Within r²SCAN, the (100) CaGa3Al surface (#107) (10.8 Å thin film) is found to have a work function Φ of 3.92 eV.
Substitutional aluminum on the nickel site (Al_Ni) (site 1 of 5) in Fe3Ni5 (#160) (Al doping level: 5%) was studied in PBEsol, where its a-axis length equals 2.463 Å, its unit cell dimension c equals 48.98 Å, its mean distance between the dopant and its 12 nearest neighbours equals 2.501 Å and its ΔV/V (per-atom volumes) equals 0.373 %.
LaY14Zr (#123) was studied in r²SCAN, where its a-axis length equals 7.192 Å and its unit cell dimension c equals 10.06 Å.
Within r²SCAN, ordered Hf2Zr0.25Ti0.75N (#12) is found to have an average volume per atom of 16.5 Å³/atom.
Within r²SCAN, the (100) Hf2TiGe2 surface (#127) (10.3 Å thin film) is found to have a mean nearest-neighbor separation of 2.655 Å, a height difference between the highest and lowest nuclei in the film of 8.990 Å and a shortest nearest-neighbor distance of 2.583 Å.
Within r²SCAN, substitutional sulfur on the antimony site (S_Sb) in a sheet of SbSeO (substituted fraction x = 1/10) (remark: doubtful) is found to have a VBM depth below vacuum of 5.13 eV.
Within r²SCAN, the (100) Si2CGe surface (#42) (5.2 Å thin film) is found to have an electron affinity (EA) of 4.78 eV.
A neutral Ru-on-Pt antisite in Ru2CoPtAl4 (Cmmm) (32-atom cell) was studied in r²SCAN, where its mean density of states in a window of roughly ±0.4 eV centred on E_F equals 0.448 states/eV per atom, its spin polarisation near the Fermi level equals -6.91 %, its net μ_spin per cell equals 1.75 μ_B and its largest local magnetic moment (spin contribution) equals 1.000 μ_B.
Within r²SCAN, a neutral zinc vacancy (V_Zn) (site 2 of 3) in Sr2Au3Zn4Sn (#115) (30-atom supercell, referenced to the pure elements) is found to have a ΔE_f of 0.81 eV.
Within HSE06, a neutral interstitial oxygen atom (O_i) in calcium aluminum silicon nitride (#4) (cell size N_atoms = 36) is found to have a displacement d_max of the most displaced host atom of 0.555 Å.
Ru2CoNi2Al5 (#99) was studied in HSE06, where its mean density of states in a window of roughly ±0.2 eV centred on E_F equals 0.232 states/eV per atom.
Within PET-OMat-S (machine-learned potential), substitutional tungsten on the molybdenum site (W_Mo) in MoNi2Si3 (#160) (substituted fraction x = 1/4) is found to have a substitutional energy of 0.41 eV.